Calculated properties

| Formula | Symmetry | System | Method | Remark | Result |
|---|---|---|---|---|---|
| Pb3CdTe4 | No. 12 | - | optB86b-vdW | doubtful: it includes the strain energy of another functional's geometry | enthalpy of formation -0.36 eV atom⁻¹ |
| Ba3Sc3Ge2SbO14 | No. 150 | - | PBEsol | without LO-TO splitting | highest optical phonon frequency at Γ 790 cm-1 |
| Zr4BN3 | No. 221 | - | MACE-MPA-0 (machine-learned potential) | - | enthalpy of formation -1.50 eV atom⁻¹ |
| Cu10InSn | No. 12 | biaxially strained by -2.4% in the (010) plane | HSE06 | - | calculated electronic band gap 0.00 eV |